Simulation summary

According to MACE-MPA-0 (machine-learned potential), hexagonal Pd6Si2Ge (space group P-6) has an atomic volume of 15 Å³ per atom.
According to PBE, orthorhombic CoRu2Ni2Si10 (space group Imm2) has an atomic volume of 14 Å³ per atom.